First-principles data

Within rMS-RPBEl, MgSb2 in I4_122 is found to have a cell volume per atom of 31.5 Å³ per atom.
KLi2SbSe4 in I-42m was studied in DFT-LDA (remark: doubtful), where its average high-frequency dielectric constant equals 5.559 and its long-wavelength index of refraction (isotropic average) equals 2.358.
Within DFT (PBEsol), Sr2CdPbTe4 in P2/m is found to have a lowest optical-branch frequency at the BZ center (negative for an imaginary mode) of 29.99 1/cm.
Within DFT-LDA, YAgTe2 in P2_12_12_1 is found to have a cell volume per atom of 27.6 Å³ per atom.
Ta2VCo3 in R-3m was studied in r2SCAN-L, where its calculated energy band gap equals 0.00 eV.
indium tantalate (InTaO4) in Cmmm (using the GaTaO4 cell parameters) was studied in WC, where its calculated smallest direct gap equals 2.856 eV.
Within DFT (PBEsol), LaSeO in I4/mmm is found to have a lowest optical-branch frequency at the BZ center (negative for an imaginary mode) of 61.66 1/cm.
Within MACE-MPA-0 (machine-learned potential), SrZrCo2 in P4/mmm is found to have a B_0 of 59 GPa.
monoclinic wolframite-type copper tungstate ((010) biaxial strain, ε = +1%) was studied in HSE06 hybrid DFT (remark: not the ground state; doubtful: two programs disagree under PBEsol), where its mean in-plane stress σ_∥ (positive = tensile) equals 2.008 GPa.
ordered Cs0.5Rb0.5Te in Pmc2_1 was studied in r2SCAN meta-GGA, where its cell parameter a equals 4.987 angstrom, its cell parameter along the b axis equals 6.108 angstrom, its cell parameter along the c axis equals 11.41 angstrom, its D_calc equals 4.526 g/cm³ and its average nearest-neighbour interatomic distance equals 3.276 angstrom.
Within DFT-LDA, two-layer pseudowollastonite (calcium metasilicate) ((001) biaxial strain, ε = +2%) is found to have a calculated energy band gap of 4.73 eV.
Within WC, Rb2AuLiSe2 in C2/m is found to have a ΔE_f of -0.88 eV atom⁻¹.
Co4HfZrGe4 in Cmmm was studied in BEEF-vdW, where its ΔE_f equals -0.40 eV atom⁻¹.
B1 lead sulfide was studied in HSE06 hybrid DFT, where its calculated energy band gap equals 0.79 eV. Experimentally, PbS (Fm-3m) has a band gap of 0.41 eV (cubic, 298 K).
Within DFT (PBEsol), Cs2SeF2Br3Cl in Fmm2 (remark: doubtful: the cell and its end members may not have kept one structure) is found to have a formation energy referenced to the I4/mmm phases of Cs2SeF2Cl4 and Cs2SeF2Br4 of 2.196 meV per atom.
Within PET-OMAD-S (machine-learned potential), BeCd3S2Te2 in Fmm2 is found to have a cell volume per atom of 25.9 Å³ per atom.
Within MS1, ZrTaSi2O7 in C2 (remark: doubtful: it includes the strain energy of another functional's geometry) is found to have a ΔE_f of -2.66 eV atom⁻¹.
Within PET-OMAD-S (machine-learned potential), Ga3BN3P in P3m1 is found to have a Tr(κ_L)/3 at 300 K of 115.0 W m⁻¹ K⁻¹, a lattice thermal conductivity perpendicular to the c axis at 300 K of 131.0 W m⁻¹ K⁻¹, a c-axis lattice thermal conductivity at 300 K of 82.82 W m⁻¹ K⁻¹ and a mean phonon thermal conductivity κ_ph at 300 K, excluding phonon-isotope scattering of 126.4 W m⁻¹ K⁻¹.
Within SevenNet-0 (machine-learned potential), Zr2CrMn2Fe in C2/m is found to have a Voigt–Reuss–Hill shear modulus of 24.17 GPa, an E_Hill of 68.80 GPa, a maximum phonon frequency at Γ (simulation cell) of 277.6 1/cm, a formation energy referenced to the R-3m phases of Zr2CrMn3 and Zr2CrFe3 of 3.924 meV per atom, a ν (Hill average) of 0.423 and a longitudinal acoustic velocity (polycrystalline average) of 4.895 km/s.
Li2BeZnSb2 in P-4m2 was studied in DFT (PBEsol) (remark: doubtful), where its electron effective mass m* equals 0.30 m0.
Rb2H2S in C2/c (using the K2H2S cell parameters) was studied in G0W0+BSE, where its E_B of the lowest-lying direct exciton equals 0.745 eV, its optical gap (lowest bright exciton) equals 5.120 eV and its refractive index at λ = 589 nm from the Bethe–Salpeter equation equals 1.946.
Within DD-r2SCANH, CaZn2SO6 in R-3 is found to have a calculated smallest direct gap of 6.199 eV.
YNiGa2 in R-3m (using the YNiSi2 cell parameters) was studied in HSE06 hybrid DFT, where its density of states within about 0.2 eV of the Fermi energy equals 0.342 states/eV per atom and its avg. Fermi velocity v_F equals 6.437 10⁵ m/s.
Within DFT-LDA, InYScAl in F-43m is found to have a cell volume per atom of 21.5 Å³ per atom.